First-principles data

PBE predicts that TaNb₃Si₂C₆ (No. 156) has a volume of 13 Å³ per atom. r²SCAN gives SnMoSe₄ (No. 187) (remark: doubtful: it includes the strain energy of another functional's geometry) an enthalpy of formation of -0.3 eV/atom. PBEsol gives TiWCr₂C₂ (No. 99) ([110] axis strained uniaxially by -1.5%) an a-axis lattice constant of 3.001 Å, a unit-cell edge length c of 7.036 Å, a density ρ of 9.429 g/cm³, an average nearest-neighbour interatomic distance of 1.987 Å, a minimum distance from W to its nearest neighbors of 2.104 Å and a longest W bond length in the first coordination shell of 2.140 Å. PBE gives SnGeSi₂O₈ (No. 1) ([001] axis strained uniaxially by -0.8%) a longest Sn bond length in the first coordination shell of 1.963 Å and a mean ε_trans of 0.153 %.